Task: estimate the PBEsol result for V$_{As}^{0}$ (site 3 of 3) in ordered In$_{0.2}$Ga$_{0.8}$As in I$\bar{4}$m2, No. 119 (30-atom simulation cell, with respect to the elemental phases).
Answer: defect formation enthalpy ΔH$_{f}$ 3.17 eV

Q: What does SCAN+rVV10 give for V$_{Pt}^{0}$ (site 2 of 5) in MoPt$_{12}$In$_{3}$ in P4/mmm, No. 123 (32-atom simulation cell, with respect to the elemental phases) (remark: doubtful: it includes the strain energy of another functional's geometry)?
A: The defect formation enthalpy ΔH$_{f}$ is 1.57 eV.

Q: What does OFR2 give for In$_{Sb}^{0}$ (next to 3 B) in InB$_{4}$Sb$_{5}$ in Cm, No. 8 (30-atom simulation cell, with respect to the elemental phases) (remark: doubtful: it includes the strain energy of another functional's geometry)?
A: The defect formation enthalpy ΔH$_{f}$ is 0.59 eV.

Q: What does r2SCAN+rVV10 give for a neutral P vacancy (next to 4 Co and 2 Ni) in Co3NiP4 in Pm (32-atom cell, from the pure elements)?
A: The defect formation enthalpy ΔH$_{f}$ is 0.75 eV.

Q: What does MS1 give for O$_{i}^{0}$ in Rh$_{3}$Zn in I4/mmm, No. 139 (Zn-rich limit, 32-atom supercell) (remark: doubtful: it includes the strain energy of another functional's geometry)?
A: The defect formation enthalpy ΔH$_{f}$ is 1.76 eV.

Q: What does PBEsol give for V$_{Ba}^{0}$ (site 1 of 2) in Ba$_{4}$AgGe in C2/c, No. 15 (24-atom simulation cell, with respect to the elemental phases)?
A: The defect formation enthalpy ΔH$_{f}$ is 0.61 eV.

Q: What does r2SCAN+SOC give for V$_{Y}^{0}$ (site 4 of 4) in Y$_{8}$C$_{4}$Bi in C2/m, No. 12 (26-atom simulation cell, with respect to the elemental phases) (remark: doubtful: it includes the strain energy of another functional's geometry)?
A: The defect formation enthalpy ΔH$_{f}$ is 2.90 eV.

Task: estimate the r2SCAN result for Hf$_{Al}^{0}$ in HfAuAl in F$\bar{4}$3m, No. 216 (48-atom simulation cell, with respect to the elemental phases).
Answer: defect formation enthalpy ΔH$_{f}$ 2.99 eV

Task: estimate the MACE-MPA-0 (machine-learned potential) result for Mn$_{Fe}^{0}$ in Mn$_{3}$Fe$_{3}$Ge$_{2}$ in P$\bar{6}$m2, No. 187 (24-atom simulation cell, with respect to the elemental phases).
Answer: defect formation enthalpy ΔH$_{f}$ -0.08 eV

Task: estimate the PBEsol result for a neutral As-on-B antisite in Ta3B2As in P63/mmc (36-atom cell, from the pure elements).
Answer: defect formation enthalpy ΔH$_{f}$ 2.30 eV

Task: estimate the r2SCAN result for V$_{La}^{0}$ in LaZrGe in P4/nmm, No. 129 (24-atom simulation cell, with respect to the elemental phases).
Answer: defect formation enthalpy ΔH$_{f}$ 2.91 eV

Q: What does LDA give for H$_{i}^{0}$ in Sn$_{8}$Si$_{7}$C in Cm, No. 8 (48-atom simulation cell, with respect to the elemental phases) (remark: doubtful: it includes the strain energy of another functional's geometry)?
A: The defect formation enthalpy ΔH$_{f}$ is 1.53 eV.

Q: What does PET-MAD-S 1.6 (machine-learned potential) give for V$_{Mo}^{0}$ in NbMoCN in P$\bar{6}$m2, No. 187 (32-atom simulation cell, with respect to the elemental phases)?
A: The defect formation enthalpy ΔH$_{f}$ is 2.78 eV.

Task: estimate the r2SCAN+D3(BJ)-ATM result for Zn$_{N}^{0}$ in ZnTiN$_{2}$ in I$\bar{4}$2d, No. 122 (40-atom simulation cell, with respect to the elemental phases).
Answer: defect formation enthalpy ΔH$_{f}$ 6.15 eV

Q: What does PBEsol give for V$_{Ir}^{0}$ in CaRuIrSi$_{2}$ in I$\bar{4}$m2, No. 119 (25-atom simulation cell, with respect to the elemental phases)?
A: The defect formation enthalpy ΔH$_{f}$ is 3.15 eV.

Q: What does optB88-vdW give for a neutral Ti-on-I antisite in TiBr<sub>2</sub>I in No. 40 (32-atom supercell, referenced to the pure elements) (remark: doubtful: it includes the strain energy of another functional's geometry)?
A: The defect formation enthalpy ΔH$_{f}$ is 3.12 eV.

Q: What does PET-OMat-S (machine-learned potential) give for a neutral Mg vacancy in CaMgGe in P31m (27-atom cell, from the pure elements)?
A: The defect formation enthalpy ΔH$_{f}$ is 1.35 eV.

Task: estimate the LDA result for H$_{i}^{0}$ in rutile-type ZrO$_{2}$ in P4$_{2}$/mnm, No. 136 (O-rich limit, 24-atom supercell) (remark: doubtful: it includes the strain energy of another functional's geometry).
Answer: defect formation enthalpy ΔH$_{f}$ 1.26 eV

Task: estimate the r2SCAN+D3(BJ)-ATM result for V$_{In}^{0}$ in Hf$_{3}$InN in Cmcm, No. 63 (30-atom simulation cell, with respect to the elemental phases) (remark: doubtful: it includes the strain energy of another functional's geometry).
Answer: defect formation enthalpy ΔH$_{f}$ 2.97 eV

Task: estimate the r2SCAN+D3(BJ)-ATM result for Al$_{Ga}^{0}$ in YPt$_{4}$GaAl$_{2}$ in R$\bar{3}$m, No. 166 (32-atom simulation cell, with respect to the elemental phases) (remark: doubtful: it includes the strain energy of another functional's geometry).
Answer: defect formation enthalpy ΔH$_{f}$ -1.01 eV

Q: What does r2SCAN give for a neutral Ti-on-Zr antisite (site 1 of 2) in Ti2Zr2MoC5 in R3m (40-atom cell, from the pure elements)?
A: The defect formation enthalpy ΔH$_{f}$ is 0.02 eV.

Q: What does TM give for V$_{Y}^{0}$ in CaLa$_{9}$Y$_{2}$ in P4/mmm, No. 123 (24-atom simulation cell, with respect to the elemental phases) (remark: doubtful: it includes the strain energy of another functional's geometry)?
A: The defect formation enthalpy ΔH$_{f}$ is 1.87 eV.

Q: What does OFR2 give for Ca$_{Mg}^{0}$ in CaMg$_{2}$Cu$_{2}$ in I4/mmm, No. 139 (25-atom simulation cell, with respect to the elemental phases) (remark: doubtful: it includes the strain energy of another functional's geometry)?
A: The defect formation enthalpy ΔH$_{f}$ is 0.38 eV.

Q: What does vdW-DF2 give for a neutral Cu vacancy in LiCuAl2Se4 in I-42m (32-atom cell, from the pure elements) (remark: doubtful: it includes the strain energy of another functional's geometry)?
A: The defect formation enthalpy ΔH$_{f}$ is 0.41 eV.